BEEF-vdW predicts that NiPdCo$_6$ (#156) (remark: doubtful: it includes the strain energy of another functional's geometry) has an E$_{form}$ of 0.1 eV/atom.
HSE06 predicts that Sc$_3$Se(001) surface (#63) (t$_{film}$ = 16.9 Å) has a density of states within about 0.2 eV of the Fermi energy of 0.809 states/eV per atom.
BLYP gives Ti$_3$C(010) surface (#71) (t$_{film}$ = 12.5 Å) a density of states within about 0.2 eV of the Fermi energy of 0.905 states/eV per atom.
HISS predicts that YHOSe(010) surface (#11) (t$_{film}$ = 5.9 Å) has an IP of 5.6 eV.
TM gives Al substituting for In in chalcopyrite AgInS2 (I-42d) (1 in 8) a ΔE$_{sub}$ of -1.3 eV.
PBEsol gives Cu$_2$TlKCl$_4$ (#23) an E$_{form}$ of -1.0 eV/atom.
HSE06 gives the (010) surface of Cu2InSe2S (Cc) (5.9 Å film) (remark: doubtful: it includes the strain energy of another functional's geometry) a specific surface energy of 0.5 J m⁻².
vdW-DF2 gives Cr4Ni (Fmmm) a density of states within about 0.2 eV of the Fermi energy of 0.920 states/eV per atom.
HSE06+D3 gives CdAt2 (R-3m) a V/N of 40 Å³ per atom.
HSE06 gives antimony at the magnesium position in γ-magnesium orthosilicate (1-in-16 replacement) (remark: doubtful: it includes the strain energy of another functional's geometry) a ΔE$_{sub}$ of 8.3 eV.
AM05 gives RuMgO$_4$ (#13) a density of states within about 0.4 eV of the Fermi energy of 0.616 states/eV per atom.
HSE06 predicts that manganese metal (#166) has a density of states within about 0.2 eV of the Fermi energy of 0.806 states/eV per atom and a ⟨v$_F$⟩ of 4.005 10⁵ m/s.
MS1 predicts that gallium at the lead position in Pb$_2$RbBr$_5$ (#69) (1-in-8 replacement) has a M$_{tot}$ per cell of 1.002 Bohr magnetons and a maximum spin magnetic moment on a single atom of 0.352 Bohr magnetons.
PBEsol gives Ni$_4$La$_2$Sb$_2$CN (#12) a polycrystalline P-wave velocity of 4.818 km s⁻¹, a speed of sound (shear waves, polycrystal) of 2.429 km s⁻¹ and a Debye temperature Θ$_D$ from the average sound velocity of 321.0 K.
r2SCAN predicts that a neutral vacant silicon site (site 2 of 6) in SnSi$_6$ (#12) (cell size N$_{atoms}$ = 42) (remark: doubtful: the moment doesn't fit the electron count, so bands are partly filled on this k-mesh) has a M$_{tot}$ per cell of 0.500 Bohr magnetons and a maximum spin magnetic moment on a single atom of 0.126 Bohr magnetons.
r2SCAN+SOC gives VZrN$_2$ (#123) a calculated band gap of 0.0 eV.
r2SCAN+rVV10 predicts that the (001) surface of V11Co (Immm) (6.1 Å film) has a density of states within about 0.2 eV of the Fermi energy of 1.560 states/eV per atom.
LDA predicts that Mo$_6$WNb (#123) has a density of states within about 0.4 eV of the Fermi energy of 0.535 states/eV per atom.
GAM predicts that a neutral vacant selenium site (site 6 of 7) in a sheet of Pt$_3$V$_2$S$_3$Se$_7$ (cell size N$_{atoms}$ = 30) (remark: doubtful) has a work function φ of 5.3 eV.
r2SCAN predicts that a neutral O interstitial in Li2WF6 (P-31m) (27-atom cell) has a maximum change in position of a host atom of 1.679 Å.
PBEsol+U gives Zn$_4$Te$_3$S (#215) (remark: doubtful: it includes the strain energy of another functional's geometry) a mixing enthalpy with respect to F$\bar{4}$3m ZnS and F$\bar{4}$3m ZnTe of 42.51 meV atom⁻¹.
HSEsol gives Al$_3$V$_5$(100) surface (#119) (t$_{film}$ = 5.5 Å) a calculated band gap of 0.0 eV.
r2SCAN gives InPtCuCe$_2$ (#26) (remark: doubtful: the average over energy may be far from the value at the Fermi level itself, and can even change the other way) a density of states within about 0.4 eV of the Fermi energy of 3.218 states/eV per atom.
r2SCAN+SOC predicts that MnTlCs$_2$Cl$_6$ (#225) has a net magnetization of 0.4 μ_B/atom.
PBEsol gives NiVGe (#11) a Debye temperature Θ$_D$ from the average sound velocity of 457.7 K.
r2SCAN gives a thin film exposing the (10$\bar{1}$1) face of AgPt (~9 Å thick ({20-21} of the parent hexagonal lattice), outermost Ag replaced by Au) a density of states within about 0.2 eV of the Fermi energy of 0.775 states/eV per atom.
r2SCAN+D4 gives cesium at the rubidium position in AgRbC$_2$ (#123) (1-in-8 replacement) a ΔE$_{sub}$ of 0.0 eV.
ωB97X gives a neutral Cl-on-Au antisite in Rb2CuAuCl6 (I4/mmm) (40-atom cell) (remark: doubtful) a calculated widest gap in the density of states around E$_F$ of 4.098 eV, a calculated energy separation between the highest filled and lowest empty states of 4.098 eV and a maximum spin magnetic moment on a single atom of 0.632 Bohr magnetons.
PBEsol gives gallium at the iron position in Al$_2$Ir$_2$Fe$_2$MnTi (#115) (1-in-8 replacement) a density of states within about 0.4 eV of the Fermi energy of 0.483 states/eV per atom, a spin polarization near the Fermi level of 68.51 %, a M$_{tot}$ per cell of 13.01 Bohr magnetons and a maximum spin magnetic moment on a single atom of 2.866 Bohr magnetons.
r2SCAN gives Hf2N2Se (Immm) an a-axis lattice constant of 3.573 Å, a b of 4.117 Å, a c-axis length of 11.88 Å, a density of 8.816 g/cm³, a mean distance to the closest neighbouring atom of 2.255 Å and a minimum atomic pair distance r$_{min}$ of 2.128 Å.
r2SCAN+D3(BJ) gives 2H-niobium ditelluride a density of states within about 0.4 eV of the Fermi energy of 0.741 states/eV per atom.
r2SCAN+SOC predicts that neutral antisite titanium on the hafnium sublattice (site 3 of 5) in Ti$_3$Hf$_5$C$_8$ (#1) (cell size N$_{atoms}$ = 48) has a density of states within about 0.4 eV of the Fermi energy of 0.137 states/eV per atom.